- a free-standing (001) film of 4 cation layers cut from tetragonal (P42/nmc) HfO2, indexed on a 3.6 × 3.6 × 5.2 Å cell, with 2 × (O replaced by 2 F) on each face per 25 Å² cell: one-shot HSE06 on r²SCAN+rVV10 orbitals and geometries (remark: not checked against measurements; the film left that phase as it relaxed, and what it became depends on the search; the k-mesh can miss a band edge) electron affinity averaged over both surfaces 2.50 eV
- ordered ZnSe0.25S0.75 (#215), Ru interstitial defect, ordered compound, μi set to the pure elements: HSE06 (remark: a lower state may be missing; a hybrid suits this metal reservoir poorly; not checked against measurements) defect formation energy with EF halfway between the VBM and CBM 2.98 eV, thermodynamically stable charge state at EF = E_VBM + Eg/2 1 e, defect formation energy ΔHD,q (q = +2, EF = EV) 0.20 eV, defect formation energy ΔHD,q (q = +1, EF = EV) 1.46 eV, defect formation energy ΔHD,q (q = 0, EF = EV) 3.57 eV
- 4H-SiC(11-20) with 18.6 H per nm² adsorbed onto the initially bare surface, simulation cell with a 1.07 nm² cross-section parallel to the surface: r²SCAN+rVV10 (remark: a rebuilt layer, which a real surface needn't reach) mean net Bader charge before modification, lifted surface Si atoms bonded to 3 added H atoms 2.74 e, mean Bader charge after the modification, lifted surface Si bonded to 3 H of the added atoms 1.93 e
- gas-phase abstraction Mo((CH3)3CN)2Cl2 + CH3 → Mo(CH3C(CH2)(CH3)N)((CH3)3CN)Cl2 + CH4: r²SCAN-D4//ωB97X-D3(BJ) (remark: the same calculation in ωB97M-V missed its lab check on transition metals' reaction enthalpies; a species has a lower, rearranged form) ΔH_rxn at 298 K -12.5 kJ/mol
- the reaction Ni(CH2CHCH2)2(g) + 3 Al(CH3)3(g) → NiAl(s) + 2 Al(CH2CHCH2)(CH3)2(g) + 5/4 C2H4(g) + 5/2 CH4(g): ωB97M(2) with measured sublimation enthalpies and rev-vdW-DF2's formation energy of the solid (remark: the same calculation in ωB97M-V missed its lab check) enthalpy of reaction at 298 K -1.08 eV
- bare (0001) face of beta-Si3N4, surface Si atom (bonded to 3 N, and to C of the adsorbate; 0.1 Å below the adsorbate-free surface's top heavy atom) beside reacted C2H6 (split into C2H5 (on Si) and H (on N)), 0.67 nm⁻² coverage: PBEsol ΔSCF on r²SCAN+rVV10 geometries (remark: its lab check passed, but had no case like this; the surface is metastable, as it has a lower form; other products may be lower) Si 2p3/2 core ionization energy (relative to the vacuum level of the surface with no adsorbate, calibrated using one experimental peak) 105.90 eV, Si 2p3/2 chemical shift referenced to the substrate's own Si 2p3/2 line -0.83 eV
- zincite (ZnO), substitutional Sb on the Zn site, +2 charge state with 1 unpaired e⁻: PBEsol shortest Sb–O distance around Sb (×3) 2.01 angstrom, Sb–O stretching force constant for the 3 nearest O neighbors 12.8 eV/Å², d(Sb–O) for the 4th nearest O atom 2.02 angstrom, k_stretch(Sb–O) for the 4th nearest O 11.7 eV/Å²
- amorphous In-Ga-Zn oxide (In:Ga:Zn = 2:3:1), In atom (with a share of the trapped electrons; neighbours O at 2.10, 2.10, 2.29, 2.42 and 2.51 Å; nearest metal In at 2.88 Å; 3.04 Å from the defect) at interstitial H (charge -1; as a hydroxyl; nearest metals Ga at 2.5 Å, In at 2.6 Å, In at 2.7 Å, In at 3.0 Å and In at 3.2 Å): r2SCAN (remark: not checked against measurements; a learned potential made the glass; it may ionize in a larger cell; metals trap two of the electrons, and in HSE06 such forms are almost never as stable as charge +1; without the cell's charged background, about 0.2 eV higher per unit of positive charge; with the core hole its sign may differ) initial-state In 1s binding energy relative to the average for indium in the defect-free film 0.12 eV, initial-state In 1s core-level binding energy shift relative to the same atom in the defect-free structure 0.23 eV